Simulation summary

Calculations on transition state 3 in the aqueous-phase In–As scission of the InAs model cluster In(OH)2(H2O)-AsH2 by H2SO4 (3 further explicit waters, etchant at 1 mol/L, its parts already together, a path on which the metal first binds the new group; at this point: In-O forms) with ωB97M-V/SMD//B3LYP-D4 yield a In-As Wiberg bond order (bond to the leaving group) of 0.64, an intrinsic atomic orbital charge on the central In of 1.42 e, an intrinsic atomic orbital charge on the leaving As of 0.35 e and a In-O Wiberg bond order (forming bond) of 0.16.